With HSE06, we obtain for MnNbCl6 in P-31c a theoretical band-gap energy of 1.52 eV.